Simulation summary

[revPBE+D3(BJ)] tetragonal GeO2, (100) surface plane, 13.3-Å-thick slab (remark: doubtful: it includes the strain energy of another functional's geometry): E_surf = 1.27 J m-2
[BLYP+SOC] W in Im-3m, (110) surface, 4.5 Å film: electron work function = 4.22 eV; vs observed: work function = 5.25 eV (bcc, single crystal, (110) face, field emission retarding potential)